Computed values

Task: estimate the HSE result for a defect pair of a Si vacancy and Li in an interstitial position in α-quartz SiO2 in #154 (charge -2, spin 1/2, about C1 symmetry, nucleus: O with 2 Si at 1.60 to 1.65 Å, 4.83 Å from the atom with the most spin) (remark: HSE06, which gave the structure, may spread the hole too far).
Answer: ¹⁷O principal hyperfine coupling constant (smallest in magnitude) -1.75 MHz, intermediate-magnitude principal value of the ¹⁷O hyperfine tensor -1.88 MHz, largest-magnitude principal value of the ¹⁷O hyperfine tensor -7.88 MHz and core correction A1c to the ¹⁷O Fermi-contact hyperfine coupling 1.48 MHz

Q: What does HSE give for interstitial Au in monoclinic HfO2 in P21/c (charge +2, spin 1/2, about Ci symmetry, nucleus: O with 1 Au at 2.10 Å and 3 Hf at 2.18 to 2.21 Å, 2.1 Å from the atom with the most spin, mean of 2 alike) (remark: this charge is never the stable one)?
A: The ¹⁷O principal hyperfine coupling constant (smallest in magnitude) is -26.1 MHz, the intermediate-magnitude principal value of the ¹⁷O hyperfine tensor is -26.3 MHz, the largest-magnitude principal value of the ¹⁷O hyperfine tensor is -99.1 MHz and the core correction A1c to the ¹⁷O Fermi-contact hyperfine coupling is 20.3 MHz.

Task: estimate the HSE result for the O self-interstitial in alpha-Al2O3 (charge +1, spin 1/2, about C1 symmetry, nucleus: O with 4 Al at 1.88 to 1.94 Å, 2.3 Å from the atom with the most spin).
Answer: ¹⁷O principal hyperfine coupling constant (smallest in magnitude) -0.65 MHz, intermediate-magnitude principal value of the ¹⁷O hyperfine tensor -0.67 MHz, largest-magnitude principal value of the ¹⁷O hyperfine tensor -19.7 MHz and core correction A1c to the ¹⁷O Fermi-contact hyperfine coupling 4.85 MHz

Q: What does HSE give for a defect pair of F substituting for O and F in an interstitial position in ZnGaInO4 in #10 (Ga and Zn ordered in rows, charge +2, spin 1, on the O site with 2 Ga and 2 Zn at a mean 1.99 Å, about C1 symmetry, nucleus: O with 1 Ga at 1.94 Å and 2 Zn at 2.05 Å, with the most spin) (remark: the defect's images may have set the spin's place)?
A: The ¹⁷O principal hyperfine coupling constant (smallest in magnitude) is 32.4 MHz, the intermediate-magnitude principal value of the ¹⁷O hyperfine tensor is 32.7 MHz, the largest-magnitude principal value of the ¹⁷O hyperfine tensor is -145 MHz and the core correction A1c to the ¹⁷O Fermi-contact hyperfine coupling is 50.9 MHz.

Task: estimate the HSE result for a defect pair of N substituting for O and an O vacancy in monoclinic Ga2O3 (charge 0, spin 1/2, on the O site with 3 Ga at a mean 1.91 Å and the O site with 4 Ga at a mean 2.01 Å, about Cs symmetry, nucleus: O with 3 Ga at 1.84 to 1.96 Å, 3.52 Å from the atom with the most spin, mean of 2 alike) (remark: this charge is never the stable one).
Answer: ¹⁷O principal hyperfine coupling constant (smallest in magnitude) -10.4 MHz, intermediate-magnitude principal value of the ¹⁷O hyperfine tensor -10.6 MHz, largest-magnitude principal value of the ¹⁷O hyperfine tensor -15.8 MHz and core correction A1c to the ¹⁷O Fermi-contact hyperfine coupling 1.03 MHz